Simulation summary

Cs4Au2BiSb (Amm2) by PBEsol+D3(BJ) => conduction-band effective mass 0.40 m0
Al2 Ti5 (C2/m), at p = 3 GPa by HSE06 => volume 16 Å3/atom